{"compound": "the gas-phase protolysis PtCl2(CO)2 + CH3OH → Pt(CH3O)Cl(CO)2 + HCl", "method": "PBE0-D3(BJ)//ωB97X-D3(BJ)", "remark": "the same calculation in ωB97M-V missed its lab check on activation energies; one step's saddle wasn't found in DFT", "enthalpy of the singlet transition state for step 1 of 2 relative to the separated reactants at 298 K [kJ mol⁻¹]": 98.8}
{"compound": "amorphous indium-gallium oxide (1:1 In:Ga)", "system": "O atom (neighbours In at 2.04 Å (which has 6 O), In at 2.14 Å (5 O), In at 2.15 Å (7 O); 3.4 Å from the defect) at an O vacancy (charge 0; the missing O was bonded to 1 In and 2 Ga; nearest metals Ga at 1.4 Å, Ga at 1.6 Å, In at 2.6 Å, In at 3.8 Å and In at 3.9 Å), 1 eV broadening, energy scale calibrated to ZnO's measured peak", "method": "r2SCAN with half a core hole", "remark": "not checked against measurements; a learned potential made the glass", "O K-edge XAS peak cross-section (1st of 4 peaks) [Mb]": 1.38, "O K-edge XANES peak height (absolute cross section, 2nd of 4 peaks) [Mb]": 0.97, "maximum cross-section of the 3rd of 4 peaks in the O K-edge absorption spectrum [Mb]": 0.58, "σ_abs at the 4th of 4 O K-edge maxima [Mb]": 0.41}
{"compound": "RuAl (CsCl structure) Σ3 (112)[1-10] STGB containing S substituted for Ru", "system": "1.15 solute atoms per nm²", "method": "PBEsol + Landauer transport", "remark": "the same calculation in r2SCAN missed its lab check on pure metals' clean boundaries; may not be converged", "segregation-induced change in GB specific resistance [fΩ m²]": 0.248, "resistance-area product [fΩ m²]": 0.870, "mean electron reflectivity [%]": 54.3, "area-normalised Landauer conductance, G/A [×10¹⁵ S/m²]": 0.6237}
{"compound": "amorphous InGaZnO4 cooled from the melt at 270 K/ps", "system": "O atom (bonded to 1 In, 1 Ga and 1 Zn; to 2 In, 1 Ga and 1 Zn without the defect; 1.81 Å from the defect) at interstitial H (charge -1; as a hydroxyl; nearest metals Ga at 2.4 Å, In at 2.5 Å, Zn at 2.5 Å, In at 2.8 Å and In at 2.8 Å)", "method": "r²SCAN", "remark": "not checked against measurements; a learned potential made the glass; metals trap two of the electrons, and in HSE06 such forms are almost never as stable as charge +1; includes a lasting rearrangement of the glass; without the cell's charged background, about 0.2 eV higher per unit of positive charge; with the core hole its sign may differ", "O 1s XPS binding energy shift (initial-state approximation) referenced to the mean of all O sites in the defect-free film [eV]": -0.18, "O 1s BE shift (initial state only, same atom, defective minus pristine) [eV]": -0.56}
{"compound": "Si(100)-(2×1):H with one H on each dimer atom", "system": "etch step (*Si)2(*SiH)SiH + NH3(g) → (*Si)2SiH(NH2) + *SiH2 (NH3 breaking the Si-Si dimer bond), 1.18 nm² cell", "method": "rev-vdW-DF2//r2SCAN+rVV10", "remark": "r2SCAN+rVV10 missed its lab check on barriers", "E_a from the adsorbed state [eV]": 0.92, "TS energy relative to separated reactants [eV]": 0.72, "transition-state energy relative to the final state, E_TS − E_FS [eV]": 1.02, "E_a,overall (largest rise from any state to a later one) [eV]": 0.92}
{"compound": "NBN adsorbed on Ru(0001)", "method": "rev-vdW-DF2", "nearest surface Ru distance from adsorbate N [angstrom]": 2.06, "nearest surface Ru distance from adsorbate B [angstrom]": 2.17, "d_max(N-B) within the adsorbate [angstrom]": 1.43}
{"compound": "(101) surface of α-cristobalite SiO2 with a surface NH2 density of 4.9 nm⁻²", "system": "reaction N-H* + Zr(NMe2)4 → N-Zr(NMe2)3* + HNMe2 (first ligand exchange), 1.63 nm² cell", "method": "r2SCAN+rVV10", "remark": "the surface is metastable, as it has a lower form", "ZPE contribution to the surface reaction barrier E_a, referenced to the adsorbed reactant [eV]": -0.13, "ΔE_ZPE of the TS with respect to the separated reactants [eV]": -0.09, "ZPE correction to the adsorption energy of the unreacted adsorbed state [eV]": 0.04, "change in zero-point energy from the separated reactants to the separated products [eV]": 0.00}
{"compound": "H interstitial at SiO2/4H-SiC interfaces on the two polar faces", "system": "4.1 Å into the amorphous SiO2 from interface 2, the C face, (000-1), of 4H-SiC against SiO2, bonded to 1 O at charge +1, bonded to 1 Si at charge -1", "method": "r²SCAN", "remark": "one site in one model; a metastable level in HSE06; the same calculation in HSE06 missed its lab check", "(+1/0) charge transition level above the VBM of 4H-SiC [eV]": 2.53, "(0/-1) charge transition level above the VBM of 4H-SiC [eV]": 1.71}
{"compound": "dissociative electron attachment to gas-phase FeF3 yielding FeF2⁻ + F", "method": "B2GP-PLYP-D3(BJ)//ωB97X-D3(BJ)", "remark": "not checked against measurements; spin-contaminated", "0 K thermochemical threshold energy [eV]": 2.14}
{"compound": "Al(CH3)BrCl(a) → AlBrCl(a) + CH3(a) at the Al-terminated Al3Ta(110) surface", "method": "RPBE//rev-vdW-DF2", "remark": "this method puts whole depositions too far uphill", "reaction energy relative to isolated adsorbed species, without coadsorbate interactions [eV]": 0.50}
{"compound": "reaction iPr-dad* → CH3CH(CH3)NCHCNCH(CH3)CH3* + H* on Si-terminated NiSi2(111)", "system": "iPr-dad: 1,4-diisopropyl-1,4-diazabutadiene", "method": "RPBE//rev-vdW-DF2", "E_a from the adsorbed reactant [eV]": 1.32, "E_TS − E(gas-phase reactant) [eV]": 0.43}
{"compound": "boron-doped wurtzite Al0.67Sc0.33N (16.7% of cation sites)", "system": "(0001) film at 0% biaxial strain, one quasi-random Al24Sc16B8N48 cell, uniform polarization reversal through the layered hexagonal structure", "method": "HSE06 on r2SCAN+rVV10 geometries", "calculated energy band gap (at the transition state) [eV]": 2.24}
{"compound": "amorphous InGaZnO_x (In/Ga/Zn molar ratio 2/1/1)", "system": "Zn atom (bonded to 4 O; to 5 O without the defect; 4.00 Å from the defect) at an O vacancy (charge +2; the missing O was bonded to 2 In, 1 Ga and 1 Zn; nearest metals Zn at 2.2 Å, Ga at 2.4 Å, In at 2.4 Å, In at 2.6 Å and Zn at 3.5 Å)", "method": "r²SCAN", "remark": "such values missed their lab check; a learned potential made the glass; the sign means little, as η is near 1", "nuclear quadrupole coupling constant C_Q of ⁶⁷Zn [MHz]": -26.2, "quadrupolar asymmetry parameter η_Q": 0.95}
{"compound": "the reaction N2H4* → NH2NH* + H* on Mo(110) precovered with 3.6 Br per nm²", "system": "1.12 nm² cell", "method": "RPBE//rev-vdW-DF2", "remark": "not checked against measurements", "reaction energy relative to isolated adsorbed species, without coadsorbate interactions [eV]": -0.89}
{"compound": "SiH3* → SiH2* + H* on Ni/Si-terminated NiSi(111)", "method": "RPBE//rev-vdW-DF2", "remark": "not checked against measurements", "reaction energy relative to isolated adsorbed species, without coadsorbate interactions [eV]": -0.40}
{"compound": "diffusion of the Ni self-interstitial along the coincidence interface of Si-terminated NiSi2(111) with Si-terminated 3C-SiC(111)", "system": "matched at 9:13 surface cells, rotated by 13.9°, SiC strained by 2.9% and 2.9%", "method": "RPBE", "remark": "the same calculation in r2SCAN missed its lab check; an idealized interface; the defect's lowest form includes an antisite, and might come apart; a path might leave an antisite behind", "lowest-direction migration energy relative to bulk [eV]": 0.69, "migration barrier in the easiest direction minus the bulk's, plus the segregation energy [eV]": -0.85}
{"compound": "free-standing (001) slab of polar orthorhombic (Pca21) ZrO2 with 6 cation layers", "system": "polar axis c, at +1.5% biaxial strain, bare, faces named by its polarization as cut", "method": "one-shot HSE06 on r2SCAN+rVV10 orbitals and geometries", "remark": "not checked against measurements", "E_bulk(parent crystal, same strain) − E_bulk(monoclinic P21/c, unstrained) [meV per cation]": 86.5}
{"compound": "surface reaction Ir(CH2CHCH2)(CO)3(ads) + O(ads) → Ir(CH2CHCH)(CO)3(ads) + OH(ads) on Ir(211)", "method": "rev-vdW-DF2", "remark": "this method puts whole depositions too far uphill", "reaction energy relative to isolated adsorbed species, without coadsorbate interactions [eV]": -0.72}
{"compound": "coincidence interface of tetragonal MoSi2(110) with N-terminated wurtzite AlN(000-1)", "system": "matched at 4:9 surface cells, rotated by 0.1°, AlN strained by -2.8% and -3.1%", "method": "GGA-PBEsol", "remark": "not checked against measurements; an idealized interface; a lower structure may exist", "work of separation for cleavage within the MoSi2, with its interfacial layer left attached [J/m^2]": 3.52}
{"compound": "Zn–Cs pair (neutral atoms, isolated)", "system": "lowest electronic state found, relative to the separate atoms", "method": "scalar-relativistic PBE0", "remark": "not checked against measurements", "interatomic potential at 0.3 Å [eV]": 9803.9, "interatomic potential at 0.35 Å [eV]": 6610.3, "interatomic potential at 0.4 Å [eV]": 4642.2, "interatomic potential at 0.45 Å [eV]": 3265.1, "interatomic potential at 0.5 Å [eV]": 2344.7, "interatomic potential at 0.6 Å [eV]": 1305.0}
{"compound": "[Pd(C2H7NO)(H2O)2]²⁺(aq)", "system": "square planar, singlet, ligand bound by 1 alcohol OH and 1 amine N, protonated at coordinated alcohol O; ligand, in any protonation state: ethanolamine", "method": "ωB97M-V/SMD//B3LYP-D4 with no outer waters", "Wiberg bond order between palladium and the ligand's amine nitrogen": 0.51, "Wiberg bond order from Pd to the ligand's alcohol OH": 0.32, "lowest Pd–OH2 Wiberg bond index": 0.25, "WBI_max(Pd–OH₂)": 0.30}
{"compound": "O2(ads) on Rh(111)", "method": "optB88-vdW//rev-vdW-DF2", "remark": "the same calculation in rev-vdW-DF2 missed its lab check; some starts fell apart, so it may be short-lived", "binding energy to the surface (negative if bound) [eV]": -1.73, "energy of formation from H2O(g) and H2(g) [eV]": 3.04}
{"compound": "gaseous PCl4", "system": "name: phosphorus tetrachloride", "method": "ωB97M-V without VV10//ωB97X-D3(BJ)", "remark": "not checked against measurements", "isotropic static electronic polarizability [Å3]": 13.3}
{"compound": "monoclinic Ga2O3", "system": "Ga(i), charge +1, atom: Ga with 4 O at 1.95 to 2.04 Å and 1 Ga at 2.26 Å, part of the defect", "method": "HSE06 ΔSCF on r2SCAN geometries", "remark": "such values missed their lab check, which had only other elements", "ΔE_B(Ga 2p) relative to the perfect-crystal Ga site average [eV]": -0.40}
{"compound": "slab of Pca2_1 ZrO2(001) in contact on both sides with the Ni face of short-circuited NiSi2(001) electrodes", "system": "8 cation planes thick, fluorite-type NiSi2 strained to fit the film, abrupt single-domain model, polarization counted from cubic fluorite", "method": "r2SCAN+rVV10", "remark": "the same calculation in HSE06 missed its lab check; the electrode is strained by up to 5.8%", "electron barrier height for polarization directed away from the interface [eV]": 2.40, "electron SBH at the interface on the head side of the polarization vector [eV]": 2.53, "φ_Bp at the interface where P points from the electrode into the film [eV]": 1.98, "E_F − E_V at the interface that the polarisation points towards [eV]": 1.85}
{"compound": "the gas-phase oxygen transfer MoOCl3 + CO → MoCl3 + CO2", "method": "PBE0-D3(BJ)//ωB97X-D3(BJ)", "remark": "the same calculation in ωB97M-V missed its lab check on transition metals' reaction enthalpies", "reaction enthalpy ΔH_r (298 K) [kJ mol⁻¹]": 8.1}
{"compound": "Al3Ni", "space_group": "#62", "system": "complex of one Al atom on an Ni site and one Ni vacancy", "method": "r2SCAN + transition-state theory with r2SCAN vibrations", "remark": "this method missed its lab check on diffusion in compounds; a lower path may exist", "log10 of the defect diffusion coefficient along the b axis in cm²/s at 300 °C": -20.9}
{"compound": "bare TiN(100)", "system": "Si atom (in C4H12NSi; bonded to N and 2 C, and to Ti of the surface) of the adsorbed product of the step SiMe2(NMe2)2 → SiMe2(NMe2)* + NMe2*, coverage 0.86 per nm²", "method": "r2SCAN ΔSCF on r2SCAN+rVV10 geometries", "remark": "its lab check passed, but had no case like this; the product may have lower forms; the hole is probably overscreened in this small cell", "BE(Si 2p3/2) relative to the Fermi edge with single-line experimental calibration [eV]": 100.08}
{"compound": "C", "space_group": "Fd-3m", "system": "vacancy of C next to interstitial H, charge -2, spin 1/2, about Cs symmetry, nucleus: C with 4 C at 1.48 to 1.55 Å, 1.48 Å from the atom with the most spin, mean of 2 alike, the lower in isotropic coupling's size of 2 such", "method": "HSE", "isotropic ¹³C hyperfine coupling constant [MHz]": -14.5, "b(¹³C) (where A∥ = a + 2b) [MHz]": 0.87, "local spin population from Voronoi analysis [electrons]": -0.005, "s-projected spin magnetization within the atom's PAW sphere [electrons]": -0.002, "l = 1 component of the spin population in the atom's PAW sphere [electrons]": -0.009}
{"compound": "aqueous cleavage of the Al-O bond of Al(OH)2(H2O)-OSi(OH)3 (a cluster model of a silicate of Al) by HF2⁻ with NH4⁺", "system": "3 further explicit waters, etchant at 1 mol/L, its parts already together, a path on which the metal first binds the new group", "method": "r2SCAN-D4/SMD//B3LYP-D4", "remark": "this method missed its lab check; the metal has fewer neighbors than in many solids, so may react far more easily than its film; the metal may hold too few waters; ωB97M-V's barriers on metals are below measured ones; forms with a further bridge, which can be much lower, were left out", "ΔG‡ at 25 °C (maximum rise in G from the reactants or any prior minimum) [kJ mol⁻¹]": 46.1, "log10 of the Eyring rate constant per bond (s⁻¹) at 25 °C and 1 M preassociated etchant": 4.7}
{"compound": "Ti5Si3", "space_group": "P63/mcm", "system": "Ti on Si's site", "method": "RPBE + dilute-defect thermodynamics", "remark": "not checked against measurements", "effective defect formation energy in the stoichiometric compound at low temperature [eV]": 1.46}
{"compound": "dysprosium-doped wurtzite AlN (16.7% of cation sites)", "system": "stress-free, one quasi-random Al40Dy8N48 cell", "method": "r2SCAN+rVV10", "remark": "this method missed its lab check", "high-frequency dielectric constant perpendicular to the c axis": 4.77, "ε∞ (E ∥ c)": 4.90}